First-principles data

crystal, space group, case, method, surface energy σ [J m-2], measured
Ti3NbAl2, P-3m1, (10-13) facet, DFT-r2SCAN, 2.12, -
NaBr, P6_3/mmc, (10-10) facet, DFT-r2SCAN, 0.15, "NaBr (Fm-3m): surface energy = 0.178 J/m² ((001) face, extrapolated to 0 K, cleavage or contact angle)"